Calculated properties

Compound, System, Functional, Remark, "Distance from the N atom to its nearest neighbour, O (charge +5) [Å]"
macedonite (lead(II) titanate), interstitial N (Nᵢ), DD-RSH-CAM, this charge state isn't settled, 1.21